Simulation summary

Task: estimate the WC result for SrRh2SiGe in Cm.
Answer: electronic density of states near the Fermi level (within about 0.4 eV) 0.359 states/eV per atom

Q: What does r2SCAN+rVV10 give for Pt2VMo2Se10 in P-3m1?
A: The electronic density of states near the Fermi level (within about 0.4 eV) is 0.470 states/eV per atom, the spin polarisation in the vicinity of the Fermi level is 26.15 % and the maximum atom-resolved spin moment is 1.544 μB.

Task: estimate the r2SCAN+SOC result for RbK₂P in P4/mmm (P4/mmm ordering, 67% unlike pairs).
Answer: electronic density of states near the Fermi level (within about 0.4 eV) 0.385 states/eV per atom

Q: What does r²SCAN give for Ba₃Sr₂CaPd₃Ag₃ in C2 (-2% (100) biaxial strain)?
A: The electronic density of states near the Fermi level (within about 0.4 eV) is 0.487 states/eV per atom, the strain-induced change in total energy is 5.016 meV per atom and the average in-plane stress (σxx + σyy)/2 (tensile > 0) is -1.352 GPa.

Task: estimate the PBEsol result for Pt₂PdNi₄ in R3m (spin-paired calculation).
Answer: electronic density of states near the Fermi level (within about 0.4 eV) 2.112 states/eV per atom and energy with respect to the ferromagnetically initialized state 57.01 meV per Ni atom

Q: What does optB86b-vdW give for MnW₅ in Cmmm (ferromagnetic order)?
A: The electronic density of states near the Fermi level (within about 0.4 eV) is 0.784 states/eV per atom, the spin polarisation in the vicinity of the Fermi level is 33.49 % and the maximum atom-resolved spin moment is 1.348 μB.

Task: estimate the HSE06 result for NbNi₅Mo₆ in Immm.
Answer: electronic density of states near the Fermi level (within about 0.4 eV) 0.784 states/eV per atom

Task: estimate the HSE06 result for Sc₃HfAg₄ in I4/mmm (I4/mmm ordering, 50% unlike pairs).
Answer: electronic density of states near the Fermi level (within about 0.4 eV) 0.646 states/eV per atom